Calculated properties

RPBE on rescaled r2SCAN geometries gives P trapped at a vacancy of Al in Mo3Al (Pm-3n) (P next to 12 Mo, including the vacancy's formation, P taken from PH3 with release of H2, removed Al referred to the pure element) (remark: not checked against measurements) a heat of solution without zero-point correction of 0.36 eV and a ΔE_sol (with r2SCAN ZPE correction) of 0.17 eV.

r2SCAN ΔSCF on r2SCAN+rVV10 geometries predicts that a surface Ga atom (bonded to 3 As, and to C of the adsorbate; 0.1 Å below the adsorbate-free surface's top heavy atom) beside reacted GaEt3 (split into C4H10Ga (on As) and C2H5 (on Ga)) on clean GaAs(110) surface (surface coverage 0.74 nm⁻²) (remark: its lab check passed, but had no case like this; its calibration, in a metal, may not carry over; other products may be lower) has a Ga 2p3/2 core ionization energy (relative to the vacuum level of the surface with no adsorbate, calibrated using one experimental peak) of 1121.41 eV.

G0W0@ωB97X-D3(BJ)//ωB97X-D3(BJ) predicts that gaseous CH2ClBr (name: bromochloromethane) has an IE of occupied level 1, numbered from the top with degenerate levels merged of 10.9 eV, an IE of occupied level 2, numbered from the top with degenerate levels merged of 11.9 eV, an IE of occupied level 3, numbered from the top with degenerate levels merged of 14.7 eV, an IE of occupied level 4, numbered from the top with degenerate levels merged of 15.6 eV and an IE of occupied level 5, numbered from the top with degenerate levels merged of 16.9 eV.

ωB97X-D3(BJ) predicts that the reactant complex of the gas-phase protolysis Ir(cod)Cp + HCOOH → Ir(HCOO)(cod) + CpH (singlet; cod: 1,5-cyclooctadiene) has an iridium–carbon distance for the bond that the reaction cleaves of 2.22 angstrom, a MBO of the Ir–C bond that breaks in the reaction of 1.99, a hydrogen–oxygen distance for the bond that the reaction cleaves of 0.99 angstrom, a MBO of the H–O bond that breaks in the reaction of 0.85, an Ir–O separation for the bond created by the reaction of 3.50 angstrom and an iridium-oxygen bond order from Mayer analysis for the bond that the reaction forms of 0.00.

PBEsol on r2SCAN geometries gives Si vacancy migration in IrSi (Pnma) (self-diffusion, lattice parameters b < a < c, rich limits from the elemental reference phases or the onset of spontaneous vacancy formation, neglecting other compounds) (remark: the same calculation in r2SCAN missed its lab check; diffusion in real samples may be far faster) an activation energy of diffusion with equilibrium vacancies, Ir-rich of 3.33 eV and an activation energy of diffusion with equilibrium vacancies, Si-rich of 4.79 eV.

HSE06 on r2SCAN geometries gives a Zn atom (bonded to 4 O; to 5 O without the defect; 3.56 Å from the defect) at an O vacancy holding one H (charge -1; as H on metal; the missing O was bonded to 3 Ga; nearest metals Ga at 1.8 Å, Ga at 1.8 Å, Ga at 1.9 Å, Zn at 3.6 Å and Ga at 3.6 Å) in amorphous Ga-Zn oxide (Ga:Zn = 5:1) (remark: such values missed their lab check; a learned potential made the glass; metals trap two of the electrons; the sign means little, as η is near 1) a C_Q(⁶⁷Zn) of -23.1 MHz.

r2SCAN+rVV10 predicts that the reaction SiH3(NiPr2) → SiH3* + NiPr2* (dissociative adsorption) on InP(110) clean surface (lateral cell area of 1.47 nm²) (remark: this method missed its lab check on barriers; a lower path may exist) has an activation barrier relative to the adsorbed state of 1.18 eV, an apparent barrier referenced to separated reactants of 0.31 eV, a backward reaction barrier of 0.72 eV and an overall activation energy, largest rise from any state to a later one of 1.18 eV.

DFT (r2SCAN) gives Mn at the Ir(111)/bcc Ta(110) coincidence interface (Γ = 1/0.77 atoms/nm², 6:5 interface supercell, twisted by 19.5°, Ta lattice strained 0.8% and -1.3%) (remark: this method missed its lab check; an idealized interface, with no sites tried inside the Ta; the conductor would break within itself first) a change in Griffith work of interfacial separation per solute atom (Rice-Wang, negative if embrittling), solute on the iridium fracture surface of -0.24 eV and a W_sep(segregated) − W_sep(clean), solute on the Ir free surface of -0.05 J/m^2.

G0W0@ωB97X-D3(BJ)//ωB97X-D3(BJ) predicts that gaseous iPrNH2 (name: isopropylamine) has an IE of occupied level 7, numbered from the top with degenerate levels merged of 16.5 eV, an IE of occupied level 8, numbered from the top with degenerate levels merged of 16.7 eV and an IE of occupied level 9, numbered from the top with degenerate levels merged of 19.2 eV.

DFT-PBEsol predicts that the band of the Mo-Cl stretch of Cl bonded to Mo (one mode per cell) at the reacting site after the step MoO2Cl2 → MoO2Cl* + Cl* on clean Co(0001) (A_cell = 0.8 nm²) (remark: such values missed their lab check in r2SCAN+rVV10; the product may have lower forms) has a wave number (harmonic) of 407 1/cm.

PBEsol on HSE06 geometries gives a regular C-C bond with added O (charge 0; 0.5 Å into the 4H-SiC from the interface at the Si face (0001) of 4H-SiC; nearest its centre are C at 0.6 Å, O at 1.2 Å and C at 1.3 Å) in a stack of 4H-SiC/SiO2 heterostructure formed on the polar faces (model no. 4) (remark: atoms' shifts narrowly missed their lab check; one small model of the interface; a bond of the stack has broken; the named bond stays whole, and another breaks) an initial-state shift in the 1s binding energy of one oxygen atom caused by the defect centered 2.9 Å away of 0.20 eV, a defect-induced Si 2p XPS binding energy shift in the initial-state approximation, averaged over 2 atoms located 3.0 Å from the center of the defect of 0.00 eV, an initial-state shift in the 2p binding energy of one silicon atom caused by the defect centered 3.1 Å away of 0.03 eV, an initial-state shift in the 1s binding energy of one oxygen atom caused by the defect centered 3.1 Å away of -0.02 eV, a defect-induced C 1s XPS binding energy shift in the initial-state approximation, averaged over 2 atoms located 3.4 Å from the center of the defect of 0.01 eV and a defect-induced Si 2p XPS binding energy shift in the initial-state approximation, averaged over 2 atoms located 3.4 Å from the center of the defect of 0.01 eV.

HISS predicts that a Ga vacancy near the GaAs(110)/HfO2 interface (1.1 Å into the GaAs from interface 2, the lower (110) face of GaAs against HfO2, at a site bonded to 3 As + 1 O, Fermi level at the VBM of GaAs, against α-Ga) (remark: one site in one model; includes a wider rearrangement of the stack; not converged with the cell's size; a hybrid's energy for a metal is a doubtful reference; not checked against measurements) has a formation energy, charge state -2 of 4.87 eV and a formation energy, charge state -3 of 5.36 eV.

DD-PBE0 on HSE06 geometries predicts that the Si–S complex (SiAl–SN) in wurtzite AlN (charge +1, spin 1/2, about Cs symmetry, nucleus: Al with 4 N at 1.89 to 1.93 Å, 3.28 Å from the atom with the most spin) (remark: the isotropic part lacks core polarization) has an isotropic ²⁷Al HFCC of 54.7 MHz and a ²⁷Al dipolar hyperfine coupling b (A∥ = a_iso + 2b) of 2.60 MHz.

r2SCAN+rVV10 predicts that vacancy-containing ZrO2, antipolar o-phase (Pbca), 1.56% of O lattice sites unoccupied without compensation (lattice-matched to the (001) plane of the polar phase at -2% biaxial strain, in its own lowest-energy orientation, Zr32O63 supercell) has a Bader charge of Zr (average) of 2.65 e and a Bader charge of O (average) of -1.35 e.

r2SCAN+rVV10 on rescaled r2SCAN geometries gives a B interstitial (B(i)) in Ti2N (P4_2/mnm) (P_B2H6 = P_H2 = 1 bar, solid solution only, compounds not considered) (remark: not checked against measurements; beyond the dilute limit, so only a formal value) a log10 of the equilibrium concentration of dissolved B in atoms per host atom at 100 °C of -0.1, a log10 of the equilibrium concentration of dissolved B in atoms per host atom at 400 °C of 2.5 and a log10 of the equilibrium concentration of dissolved B in atoms per host atom at 800 °C of 3.8.

LAK on r2SCAN geometries gives an O atom (bonded to 1 In and 2 Ga; 3.11 Å from the defect) at an O vacancy holding one H (charge +1; as H on metal; the missing O was bonded to 3 Ga; nearest metals Ga at 1.6 Å, Ga at 2.8 Å, Ga at 2.9 Å, In at 3.1 Å and Ga at 3.5 Å) in amorphous oxide of In and Ga in the atomic ratio 1:2 (remark: such values missed their lab check; a learned potential made the glass) a ¹⁷O quadrupole coupling C_Q (eQV_zz/h) of 5.87 MHz.

hybrid DFT (HSE06) gives Li-site Rh (RhLi) in ferroelectric NbLiO3 (remark: less sure for a partly filled d or f shell; the host's gap is unsure) a (+4/+3) charge transition level above the VBM of 1.19 eV, a (+4/+3) charge transition level below the CBM of 3.94 eV, a (+3/+2) charge transition level above the VBM of 1.59 eV, a (+3/+2) charge transition level below the CBM of 3.54 eV, a (0/-2) charge transition level above the VBM of 4.49 eV and a (0/-2) charge transition level below the CBM of 0.64 eV.

r2SCAN+rVV10 gives the reaction Nb-O + HF → Nb-F + H-O of one molecule with one Nb-O bond in amorphous Nb2O5 network (for one 1.9 Å Nb–O linkage taken as typical, its attacked Nb having 6 bonds to O and its outgoing O bridging 3 Nb at 106° and 131° to the linkage, computed at the transition state) (remark: a learned potential made the glass; the attacked bond doesn't fully break) a QTAIM charge of the attacked Nb center of 2.84 e, an AIM charge on the departing oxygen atom of -1.28 e, a q_Bader(F of the molecule) of -0.74 e and a Bader effective charge of the H atom that undergoes transfer of 0.67 e.

DD-PBE0 on HSE06 geometries predicts that Al-site Au (AuAl) in sapphire (Al2O3) (charge +1, spin 1/2, about C1 symmetry, nucleus: Al with 6 O at 1.82 to 2.02 Å, 2.86 Å from the atom with the most spin) (remark: the isotropic part lacks core polarization) has an isotropic ²⁷Al HFCC of -6.75 MHz and a ²⁷Al dipolar hyperfine coupling b (A∥ = a_iso + 2b) of 0.45 MHz.

HSE06-D3(BJ)//r2SCAN+rVV10 predicts that the etch step (*C)3CH + Cl(g) → (*C)3C• + HCl(g) (Cl• taking H) on diamond(111) with every top-layer C capped by a single H (A = 0.88 nm² per surface cell) (remark: this method missed its lab check on barriers; its electronic state is in doubt; no saddle was found; semilocal DFT tends to lower or remove radicals' barriers; the gas has taken charge in one state, which semilocal DFT tends to put too low) has an activation barrier relative to the adsorbed state of 0.69 eV.

LAK on r2SCAN geometries gives an O atom (bonded to 3 Ga; 3.42 Å from the defect) at an O vacancy holding two H (charge +2; as one H on metal and a hydroxyl; the missing O was bonded to 3 Ga; nearest metals Ga at 1.9 Å, Ga at 2.3 Å, Ga at 2.5 Å, Ga at 2.7 Å and Ga at 2.9 Å) in amorphous Ga2O3 (remark: such values missed their lab check; a learned potential made the glass) a ¹⁷O quadrupole coupling C_Q (eQV_zz/h) of 6.08 MHz.

DFT (r2SCAN) gives Ia-3 In2O3 with 9.5×10²⁰ Te atoms/cm³ occupying 3.12% of the In positions (supercell with periodic neutral dopants, first shell 6 O, lattice vectors of the undoped host (r2SCAN), local symmetry 3) (remark: the same calculation in HSE06 missed its lab check; another form is close in energy, and other methods may prefer it) a change in optical m* on switching on spin-orbit coupling for the pristine host in the rigid-band approximation (RBA) at the same n-type carrier density of 0.0 %.

DFT (r2SCAN) gives an O atom (bonded to 3 Ga at 1.88 to 1.91 Å) in amorphous oxide of In and Ga in the atomic ratio 1:5 (sample 8, generated by quenching, no defect introduced) (remark: such values missed their lab check; a learned potential made the glass) a ¹⁷O quadrupole coupling C_Q (eQV_zz/h) of 5.73 MHz and an EFG tensor asymmetry of 0.83.

RPBE at r2SCAN's lattice gives C on O's site next to Sc on Hf's site in HfO2 (Pca21) (charge +2, at a 3-fold site of O, C1 symmetry, local vibrational mode: the highest of 2) (remark: its lab check passed, but had no case like this) a wave number within the harmonic approximation of 1055 1/cm.